Calculated properties

an unsupported (010) nanosheet comprising 6 cationic layers of m-Hf0.5Zr0.5O2 (P21/c) (ordered in alternate Hf and Zr planes, 1×2 simulation cell, zero adsorbate coverage) was studied in r²SCAN+rVV10 (remark: not checked against measurements), where its average bond length of 2-fold coordinated surface O equals 1.98 Å, its mean net Bader charge of surface O coordinated to 2 metal atoms equals -1.24 e, its average bond length of 4-fold coordinated surface O equals 2.23 Å and its mean net Bader charge of surface O coordinated to 4 metal atoms equals -1.37 e. Within r²SCAN+rVV10, a free-standing (001) slab of polar orthorhombic (Pca21) HfO2 with 6 cation layers (polar axis ∥ c, adsorbate-free, P+ and P− faces refer to the as-cut slab) (remark: not checked against measurements; the film left that phase as it relaxed, and what it became depends on the search) is found to have a ⟨M–O⟩ bond length of 2-coordinated O at the negative polar (P⁻) termination of 2.03 Å, a Bader charge averaged over O atoms bound to 2 cations on the face with negative polarization charge of -1.28 e, a ⟨M–O⟩ bond length of 3-coordinated O at the negative polar (P⁻) termination of 2.04 Å, a Bader charge averaged over O atoms bound to 3 cations on the face with negative polarization charge of -1.27 e, a ⟨M–O⟩ bond length of 4-coordinated O at the negative polar (P⁻) termination of 2.23 Å and a Bader charge averaged over O atoms bound to 4 cations on the face with negative polarization charge of -1.36 e.